Simulation summary

MgCuP (Pnma, no. 62), Vac_Mg[0] defect, 24-atom simulation cell; r2SCAN meta-GGA; mean radial shift ⟨Δr⟩ of the defect's first neighbours (negative if inward): -0.004 angstrom; largest displacement of a host atom: 0.109 angstrom